{"formula": "Co-Cu-Al compound CoCuAl2", "sg": "Fm-3m", "case": "(110) surface, 6.1 Å thick film", "xc": "LDA", "E_vac − EF [eV]": 4.83}
{"formula": "scandium copper silicide ScCu2Si", "sg": "Cmcm", "case": "(001) surface, 12.6 Å thick film", "xc": "HISS", "E_vac − EF [eV]": 3.87}
{"formula": "scandium vanadium boride ScVB4", "sg": "P6/mmm", "case": "(11-20) surface, 6.0 Å thick film", "xc": "HSE12", "E_vac − EF [eV]": 4.51}
{"formula": "Ba-Pb compound BaPb3", "sg": "R-3m", "case": "(0001) surface, 14.3 Å thick film", "xc": "r²SCAN", "E_vac − EF [eV]": 3.18}